{"compound": "ordered Ge0.1Si0.9", "space_group": "I-4", "method": "GLLB-SC", "hole mass (harmonic mean over directions) [m_e]": 0.228}
{"compound": "ordered CdSe0.25Te0.75", "space_group": "Pmm2", "system": "-4.5% isotropic strain within the (100) plane", "method": "WC", "hole mass (harmonic mean over directions) [m_e]": 0.135}